Relaxed structures from a DFT study of Mn on Ge's site at the perfect screw dislocation in Ge (Fd-3m)

They can include metastable forms and reference structures, such as a clean host or a free molecule. Learned potentials proposed many of the starting structures, and made any amorphous part.

The defect in the dipole's cell (Ge575Mn, charge +1, net moment 4 μB), relaxed in r2SCAN:
576
Lattice="21.2816 -19.7002 2.0054 20.7081 19.7002 -2.014 0 0 16.0607" pbc="T T T"
Ge 30.175 10.259 -1.017
Ge 27.84 9.49 -0.793
Ge 13.865 6.905 -0.656
Ge 13.868 9.364 -0.721
Ge 25.525 6.217 -0.59
Ge 16.186 10.207 -0.586
Ge 23.176 10.283 -0.58
Ge 16.182 12.669 -0.552
Ge 25.487 13.59 -0.619
Ge 18.555 6.14 -0.491
Ge 20.87 6.982 -0.486
Ge 20.857 9.443 -0.532
Ge 23.167 12.747 -0.525
Ge 18.497 13.508 -0.48
Ge 18.59 3.681 -0.34
Ge 18.472 15.968 -0.342
Ge 20.779 16.821 -0.322
Ge 20.712 19.278 -0.061
Ge 16.451 0.382 -0.022
Ge 23.346 0.44 -0.026
Ge 40.804 0.404 -0.003
Ge 14.192 -0.47 0.055
Ge 5.834 0.472 0.083
Ge 30.088 0.593 0.113
Ge 21.086 -2.867 0.288
Ge 25.763 -3.642 0.441
Ge 14.117 -2.934 0.381
Ge 5.711 2.922 0.375
Ge 36.072 3.629 0.382
Ge 33.758 2.763 0.494
Ge 28.07 -2.766 0.601
Ge 8.044 3.674 0.634
Ge 11.827 -6.29 0.746
Ge 11.836 -3.871 0.669
Ge 8.043 6.153 0.74
Ge 30.444 -6.937 0.908
Ge 31.364 6.988 0.859
Ge 31.365 9.445 0.939
Ge 30.452 -9.416 0.975
Ge 10.355 9.426 1.02
Ge 9.473 -6.981 1.076
Ge 10.356 6.956 1.098
Ge 32.767 -6.156 1.236
Ge 29.009 3.89 1.25
Ge 29.013 6.302 1.184
Ge 12.691 10.199 1.24
Ge 32.756 -3.676 1.336
Ge 26.678 10.289 1.27
Ge 26.674 12.759 1.336
Ge 7.063 -2.773 1.434
Ge 12.752 2.802 1.409
Ge 15.05 6.108 1.399
Ge 24.363 7.006 1.443
Ge 17.36 9.404 1.438
Ge 24.352 9.468 1.41
Ge 15.005 13.487 1.443
Ge 26.72 2.989 1.53
Ge 22.045 6.168 1.528
Ge 17.37 6.943 1.49
Ge 19.678 10.242 1.475
Ge 19.666 12.703 1.521
Ge 21.98 13.544 1.507
Ge 4.749 -3.64 1.555
Ge 35.091 -2.931 1.585
Ge 15.071 3.646 1.554
Ge 10.755 -0.565 1.679
Ge 19.768 2.86 1.702
Ge 22.075 3.707 1.675
Ge 21.948 16.004 1.655
Ge 34.957 -0.482 1.868
Ge 17.549 -0.449 2.044
Ge 24.52 -0.357 2.048
Ge 2.286 0.439 1.983
Ge 12.971 0.373 1.97
Ge 19.853 0.405 1.995
Ge 37.283 0.376 1.978
Ge 26.803 0.582 1.969
Ge 6.973 -0.338 2.113
Ge 20.036 -16.839 2.27
Ge 22.341 -15.984 2.295
Ge 22.276 -3.675 2.332
Ge 17.6 -2.907 2.29
Ge 37.248 2.825 2.344
Ge 22.319 -13.524 2.437
Ge 15.291 -3.748 2.39
Ge 24.596 -2.82 2.404
Ge 4.54 3.741 2.389
Ge 17.657 -12.76 2.474
Ge 24.633 -12.682 2.517
Ge 17.651 -10.295 2.531
Ge 19.97 -9.452 2.492
Ge 19.965 -6.988 2.451
Ge 15.304 -6.206 2.528
Ge 22.283 -6.141 2.469
Ge 15.337 -13.602 2.56
Ge 24.632 -10.22 2.556
Ge 26.949 -6.915 2.643
Ge 10.624 -2.891 2.616
Ge 32.555 3.646 2.625
Ge 12.99 -9.487 2.73
Ge 26.949 -9.376 2.702
Ge 12.991 -7.038 2.74
Ge 30.05 0.586 2.669
Ge 29.256 -3.565 2.796
Ge 9.199 3.01 2.767
Ge 32.548 6.114 2.785
Ge 29.265 -6.074 2.855
Ge 9.101 0.6 3.049
Ge 30.176 10.267 3.006
Ge 30.214 2.966 3.143
Ge 33.972 -7.046 3.239
Ge 8.298 -6.129 3.155
Ge 11.546 6.118 3.175
Ge 8.313 -3.654 3.279
Ge 11.55 3.646 3.32
Ge 27.851 7.015 3.261
Ge 13.861 9.4 3.298
Ge 27.846 9.478 3.256
Ge 31.603 -2.879 3.369
Ge 25.531 6.193 3.449
Ge 13.87 6.934 3.364
Ge 16.186 10.216 3.429
Ge 23.172 10.274 3.433
Ge 25.482 13.577 3.384
Ge 18.547 6.132 3.52
Ge 20.864 6.974 3.525
Ge 20.853 9.435 3.48
Ge 16.176 12.676 3.462
Ge 23.164 12.737 3.486
Ge 18.491 13.516 3.536
Ge 36.272 -3.754 3.585
Ge 3.543 -2.837 3.623
Ge 16.265 2.82 3.62
Ge 25.559 3.729 3.573
Ge 38.58 -2.911 3.686
Ge 23.249 2.891 3.702
Ge 18.578 3.67 3.669
Ge 18.466 15.977 3.675
Ge 20.772 16.826 3.697
Ge 38.522 -0.452 3.927
Mn 28.114 -0.443 3.857
Ge 3.377 -0.392 3.98
Ge 21.027 -0.419 4.026
Ge 16.313 0.373 3.997
Ge 23.316 0.434 4.003
Ge 33.903 0.374 3.995
Ge 40.825 0.401 3.982
Ge 20.69 19.281 3.979
Ge 13.992 -0.485 4.104
Ge 5.635 0.46 4.064
Ge 23.518 -16.807 4.275
Ge 18.854 -16.028 4.311
Ge 18.771 -3.727 4.313
Ge 21.078 -2.875 4.298
Ge 31.648 -0.54 4.257
Ge 14.113 -2.935 4.394
Ge 5.709 2.924 4.393
Ge 36.058 3.644 4.414
Ge 18.829 -13.567 4.461
Ge 25.805 -13.501 4.527
Ge 21.145 -12.722 4.454
Ge 21.138 -10.26 4.502
Ge 23.456 -9.421 4.55
Ge 16.477 -7.024 4.523
Ge 23.449 -6.958 4.504
Ge 18.791 -6.187 4.451
Ge 25.79 -3.66 4.478
Ge 14.167 -12.783 4.616
Ge 16.48 -9.485 4.555
Ge 25.768 -6.125 4.614
Ge 11.779 -3.685 4.646
Ge 33.736 2.803 4.552
Ge 28.126 -12.685 4.705
Ge 14.165 -10.327 4.688
Ge 28.126 -10.227 4.724
Ge 11.781 -6.165 4.748
Ge 7.989 3.86 4.689
Ge 28.085 -2.77 4.793
Ge 7.999 6.281 4.772
Ge 30.456 -6.975 4.911
Ge 31.351 6.937 4.862
Ge 31.352 9.408 4.948
Ge 30.453 -9.44 4.976
Ge 10.36 9.432 5.037
Ge 9.466 -6.966 5.104
Ge 10.353 6.97 5.107
Ge 32.812 -6.29 5.234
Ge 29.039 6.11 5.206
Ge 32.823 -3.869 5.303
Ge 29.043 3.615 5.285
Ge 12.691 10.211 5.284
Ge 26.66 10.311 5.283
Ge 7.073 -2.816 5.415
Ge 15.048 6.093 5.411
Ge 24.345 9.468 5.426
Ge 26.656 12.769 5.355
Ge 12.762 2.763 5.455
Ge 26.733 2.787 5.544
Ge 22.036 6.169 5.542
Ge 17.368 6.936 5.505
Ge 24.351 7.005 5.457
Ge 17.359 9.4 5.45
Ge 19.679 10.241 5.488
Ge 19.67 12.704 5.531
Ge 15.009 13.486 5.467
Ge 21.987 13.548 5.519
Ge 4.754 -3.661 5.556
Ge 35.101 -2.938 5.595
Ge 15.079 3.624 5.572
Ge 9.069 0.553 5.693
Ge 19.757 2.859 5.712
Ge 22.064 3.708 5.682
Ge 21.958 16.011 5.665
Ge 35.148 -0.474 5.904
Ge 26.822 0.275 5.859
Ge 17.544 -0.454 6.006
Ge 6.853 -0.387 5.978
Ge 24.482 -0.414 6.044
Ge 2.283 0.436 6.049
Ge 19.83 0.402 5.976
Ge 37.415 0.376 5.989
Ge 12.853 0.328 6.133
Ge 20.04 -16.845 6.279
Ge 22.345 -15.996 6.305
Ge 22.238 -3.703 6.344
Ge 17.589 -2.911 6.295
Ge 37.268 2.82 6.349
Ge 22.321 -13.536 6.45
Ge 15.282 -3.758 6.407
Ge 24.544 -2.863 6.402
Ge 4.537 3.739 6.402
Ge 17.653 -12.758 6.493
Ge 24.636 -12.697 6.532
Ge 17.646 -10.297 6.549
Ge 19.963 -9.459 6.51
Ge 19.953 -6.999 6.471
Ge 15.298 -6.218 6.535
Ge 22.266 -6.16 6.486
Ge 15.334 -13.595 6.589
Ge 24.627 -10.238 6.572
Ge 9.199 2.877 6.636
Ge 12.975 -9.501 6.715
Ge 26.951 -9.431 6.714
Ge 12.975 -7.038 6.704
Ge 26.945 -6.969 6.659
Ge 32.499 3.633 6.688
Ge 29.284 -3.751 6.777
Ge 10.626 -3.019 6.778
Ge 32.52 6.108 6.814
Ge 29.278 -6.198 6.883
Ge 31.685 -0.622 6.933
Ge 30.171 10.245 7.012
Ge 10.724 -0.609 7.066
Ge 8.277 -6.126 7.181
Ge 31.621 -3.035 7.235
Ge 11.526 6.111 7.184
Ge 27.84 7.006 7.216
Ge 27.838 9.464 7.234
Ge 33.972 -7.032 7.301
Ge 8.274 -3.656 7.328
Ge 30.187 2.858 7.338
Ge 11.51 3.637 7.303
Ge 13.869 9.362 7.308
Ge 25.535 6.153 7.431
Ge 13.865 6.903 7.374
Ge 16.185 10.206 7.444
Ge 23.174 10.283 7.448
Ge 25.485 13.591 7.41
Ge 18.553 6.139 7.538
Ge 20.868 6.981 7.542
Ge 20.855 9.443 7.498
Ge 16.183 12.669 7.477
Ge 23.165 12.748 7.505
Ge 18.497 13.508 7.55
Ge 36.275 -3.756 7.597
Ge 3.563 -2.84 7.628
Ge 16.281 2.827 7.646
Ge 25.559 3.675 7.553
Ge 38.578 -2.91 7.711
Ge 23.236 2.878 7.702
Ge 18.587 3.68 7.687
Ge 18.474 15.968 7.687
Ge 20.779 16.823 7.708
Ge 33.825 0.317 7.863
Ge 38.52 -0.455 7.985
Ge 3.516 -0.391 8.002
Ge 20.97 -0.427 8.027
Ge 27.821 -0.421 8.044
Ge 16.449 0.38 8.003
Ge 23.264 0.422 7.988
Ge 40.803 0.405 8.019
Ge 20.712 19.28 7.964
Ge 14.19 -0.471 8.083
Ge 5.835 0.472 8.114
Ge 23.511 -16.806 8.3
Ge 18.865 -16.023 8.321
Ge 18.752 -3.728 8.328
Ge 21.057 -2.881 8.31
Ge 30.035 0.539 8.303
Ge 14.114 -2.936 8.411
Ge 5.712 2.921 8.406
Ge 36.066 3.622 8.417
Ge 18.835 -13.565 8.473
Ge 21.149 -12.723 8.465
Ge 21.139 -10.263 8.516
Ge 16.461 -7.03 8.541
Ge 23.448 -6.965 8.516
Ge 18.776 -6.189 8.466
Ge 25.751 -3.671 8.468
Ge 33.751 2.755 8.533
Ge 25.806 -13.503 8.552
Ge 14.143 -12.777 8.636
Ge 16.469 -9.491 8.571
Ge 23.455 -9.425 8.563
Ge 25.767 -6.133 8.62
Ge 28.076 -2.836 8.649
Ge 14.142 -10.308 8.703
Ge 11.834 -3.875 8.699
Ge 8.044 3.67 8.666
Ge 28.119 -12.671 8.773
Ge 28.124 -10.219 8.774
Ge 11.824 -6.296 8.776
Ge 8.043 6.149 8.774
Ge 30.469 -7.003 8.945
Ge 31.349 6.968 8.891
Ge 30.465 -9.461 9.009
Ge 31.356 9.43 8.97
Ge 9.47 -6.991 9.105
Ge 10.359 6.946 9.136
Ge 10.36 9.411 9.063
Ge 28.996 6.269 9.218
Ge 32.779 -6.178 9.265
Ge 28.986 3.847 9.287
Ge 12.695 10.19 9.273
Ge 26.678 10.284 9.291
Ge 32.781 -3.698 9.358
Ge 12.752 2.803 9.441
Ge 15.049 6.108 9.43
Ge 24.354 9.458 9.429
Ge 26.673 12.755 9.362
Ge 7.063 -2.773 9.464
Ge 17.369 6.942 9.52
Ge 24.365 6.989 9.454
Ge 17.359 9.403 9.468
Ge 19.676 10.243 9.506
Ge 15.011 13.483 9.475
Ge 21.978 13.547 9.536
Ge 4.747 -3.639 9.585
Ge 35.109 -2.938 9.613
Ge 26.71 2.901 9.591
Ge 15.071 3.645 9.585
Ge 22.044 6.164 9.554
Ge 19.664 12.704 9.552
Ge 10.757 -0.566 9.71
Ge 19.763 2.856 9.729
Ge 22.072 3.702 9.698
Ge 21.946 16.006 9.686
Ge 34.988 -0.487 9.886
Ge 24.373 -0.405 10.048
Ge 2.286 0.44 10.011
Ge 12.974 0.373 10.002
Ge 19.832 0.402 10.027
Ge 26.631 0.44 9.961
Ge 37.304 0.375 9.999
Ge 17.535 -0.452 10.077
Ge 6.972 -0.339 10.145
Ge 20.036 -16.839 10.298
Ge 22.341 -15.985 10.324
Ge 17.592 -2.911 10.322
Ge 15.285 -3.753 10.421
Ge 22.236 -3.7 10.353
Ge 24.542 -2.851 10.405
Ge 37.255 2.824 10.373
Ge 4.541 3.742 10.419
Ge 22.318 -13.525 10.467
Ge 17.651 -12.767 10.505
Ge 24.632 -12.686 10.548
Ge 19.962 -9.462 10.522
Ge 19.952 -7.001 10.481
Ge 22.266 -6.159 10.497
Ge 15.331 -13.609 10.592
Ge 17.644 -10.303 10.562
Ge 24.631 -10.225 10.587
Ge 15.297 -6.212 10.56
Ge 10.625 -2.892 10.646
Ge 26.948 -9.383 10.733
Ge 26.955 -6.926 10.673
Ge 32.548 3.643 10.667
Ge 12.982 -9.497 10.762
Ge 12.985 -7.046 10.771
Ge 29.312 -3.664 10.769
Ge 9.199 3.008 10.799
Ge 32.544 6.113 10.818
Ge 29.293 -6.136 10.876
Ge 30.099 0.59 10.942
Ge 30.175 10.269 11.035
Ge 9.102 0.598 11.082
Ge 8.298 -6.131 11.184
Ge 30.198 3.003 11.208
Ge 11.547 6.117 11.214
Ge 33.981 -7.056 11.271
Ge 8.313 -3.655 11.308
Ge 27.843 7.026 11.285
Ge 13.862 9.399 11.334
Ge 27.843 9.485 11.281
Ge 31.63 -2.908 11.385
Ge 11.551 3.645 11.355
Ge 13.871 6.932 11.398
Ge 25.482 13.576 11.41
Ge 25.525 6.2 11.468
Ge 20.854 9.434 11.508
Ge 16.186 10.215 11.462
Ge 23.173 10.272 11.454
Ge 16.176 12.675 11.497
Ge 23.164 12.736 11.511
Ge 36.28 -3.758 11.618
Ge 25.541 3.741 11.589
Ge 18.548 6.131 11.55
Ge 20.866 6.971 11.554
Ge 18.491 13.516 11.569
Ge 38.586 -2.912 11.717
Ge 3.541 -2.836 11.653
Ge 16.266 2.82 11.652
Ge 23.238 2.892 11.73
Ge 18.58 3.668 11.701
Ge 18.465 15.978 11.71
Ge 20.771 16.826 11.73
Ge 27.978 -0.344 11.9
Ge 38.536 -0.453 11.954
Ge 3.374 -0.391 12.01
Ge 16.316 0.373 12.036
Ge 23.281 0.438 12.037
Ge 33.981 0.376 12.016
Ge 40.835 0.403 12.01
Ge 20.689 19.281 12.013
Ge 13.993 -0.485 12.139
Ge 21.002 -0.42 12.063
Ge 5.633 0.461 12.095
Ge 23.518 -16.806 12.305
Ge 18.86 -16.027 12.341
Ge 18.766 -3.728 12.346
Ge 21.071 -2.876 12.329
Ge 31.773 -0.577 12.285
Ge 14.114 -2.934 12.427
Ge 5.709 2.924 12.423
Ge 36.071 3.649 12.444
Ge 18.832 -13.565 12.49
Ge 21.148 -12.719 12.485
Ge 21.14 -10.257 12.532
Ge 23.454 -6.951 12.53
Ge 18.789 -6.188 12.482
Ge 25.748 -3.638 12.478
Ge 25.805 -13.501 12.558
Ge 14.165 -12.785 12.647
Ge 16.478 -9.487 12.585
Ge 23.459 -9.415 12.579
Ge 16.475 -7.026 12.554
Ge 25.774 -6.107 12.634
Ge 28.064 -2.773 12.609
Ge 33.754 2.805 12.577
Ge 28.126 -12.685 12.736
Ge 14.163 -10.329 12.719
Ge 11.779 -3.684 12.677
Ge 7.989 3.861 12.72
Ge 28.126 -10.227 12.756
Ge 11.781 -6.164 12.778
Ge 7.999 6.282 12.803
Ge 31.36 6.96 12.894
Ge 30.454 -9.445 13.015
Ge 30.463 -6.983 12.951
Ge 31.358 9.426 12.979
Ge 9.465 -6.965 13.133
Ge 10.35 6.976 13.144
Ge 10.356 9.442 13.078
Ge 29.04 6.169 13.24
Ge 32.82 -6.299 13.265
Ge 32.83 -3.88 13.34
Ge 29.041 3.697 13.323
Ge 12.689 10.213 13.319
Ge 26.659 10.318 13.31
Ge 7.073 -2.816 13.444
Ge 15.049 6.092 13.443
Ge 24.343 9.478 13.45
Ge 26.656 12.774 13.384
Ge 12.764 2.762 13.488
Ge 17.37 6.935 13.536
Ge 24.348 7.02 13.478
Ge 17.362 9.399 13.482
Ge 19.681 10.24 13.518
Ge 15.007 13.488 13.501
Ge 21.989 13.545 13.548
Ge 4.754 -3.662 13.584
Ge 35.107 -2.938 13.626
Ge 26.715 2.929 13.598
Ge 15.08 3.624 13.605
Ge 22.038 6.172 13.573
Ge 19.671 12.703 13.562
Ge 9.068 0.552 13.724
Ge 19.76 2.86 13.745
Ge 22.066 3.71 13.718
Ge 21.959 16.009 13.696
Ge 35.191 -0.473 13.936
Ge 26.829 0.482 13.908
Ge 17.552 -0.452 14.049
Ge 6.852 -0.387 14.008
Ge 24.517 -0.381 14.044
Ge 19.842 0.405 14.027
Ge 37.447 0.378 14.024
Ge 2.282 0.437 14.082
Ge 12.853 0.328 14.167
Ge 20.045 -16.842 14.309
Ge 22.35 -15.992 14.335
Ge 17.596 -2.907 14.331
Ge 15.288 -3.753 14.441
Ge 22.256 -3.681 14.372
Ge 24.567 -2.828 14.431
Ge 37.279 2.823 14.379
Ge 4.538 3.743 14.433
Ge 22.326 -13.53 14.48
Ge 17.659 -12.751 14.523
Ge 19.97 -9.449 14.54
Ge 19.964 -6.988 14.5
Ge 22.279 -6.143 14.514
Ge 15.342 -13.59 14.619
Ge 24.64 -12.688 14.562
Ge 17.653 -10.29 14.578
Ge 24.632 -10.227 14.601
Ge 15.303 -6.213 14.566
Ge 12.981 -9.49 14.745
Ge 26.956 -9.41 14.74
Ge 12.98 -7.03 14.735
Ge 26.95 -6.943 14.681
Ge 9.199 2.877 14.666
Ge 32.522 3.659 14.704
Ge 29.263 -3.643 14.752
Ge 10.626 -3.017 14.809
Ge 32.534 6.13 14.84
Ge 29.269 -6.117 14.881
Ge 31.744 -0.614 14.893
Ge 10.723 -0.609 15.097
Ge 8.277 -6.123 15.21
Ge 11.526 6.111 15.215
Ge 33.967 -7.029 15.34
Ge 31.62 -3.014 15.255
Ge 30.205 2.929 15.338
Ge 11.51 3.637 15.334
Ge 27.841 7.041 15.254
Ge 8.274 -3.654 15.357
Ge 36.268 -3.754 15.635
Ge 25.539 3.767 15.592
Ge 38.574 -2.909 15.746
Ge 3.564 -2.841 15.658
Ge 16.284 2.828 15.678
Ge 23.245 2.896 15.742
Ge 33.849 0.328 15.88
Ge 38.52 -0.455 16.03
Ge 3.515 -0.392 16.033
Ge 27.851 -0.336 16.042
Ge 21.027 -0.411 16.07
Ge 23.512 -16.804 16.332
Ge 18.872 -16.018 16.352
Ge 18.773 -3.715 16.361
Ge 18.841 -13.559 16.503
Ge 21.154 -12.715 16.495
Ge 21.146 -10.255 16.546
Ge 23.458 -6.95 16.546
Ge 18.789 -6.178 16.497
Ge 25.807 -13.498 16.582
Ge 16.478 -9.48 16.601
Ge 23.462 -9.412 16.593
Ge 16.472 -7.019 16.571
Ge 25.775 -6.109 16.646
Ge 14.156 -12.763 16.664
Ge 14.151 -10.295 16.732
Ge 28.12 -12.661 16.802
Ge 28.123 -10.206 16.8
